Simulation summary

| formula | case | functional | shortest nonbonded distance from adsorbate N to surface H [Å] | largest change in N-N bond length on adsorption [Å] |
|---|---|---|---|---|
| N2 adsorbed on 4H-SiC(0001), with one H on each top Si atom | coverage 1.02 per nm², intact | r²SCAN+rVV10 | 3.06 | 0.001 |